Computed values

Q: What does DFT (r2SCAN) give for Y2ScInN4 (P4/mmm) (-0.5% biaxial strain in the (001) plane)?
A: The V/N is 13 Å3/atom.

Task: estimate the DFT (PBEsol) result for trigonal K2TeO3 (P321, no. 150).
Answer: theoretical minimum direct band gap 3.640 eV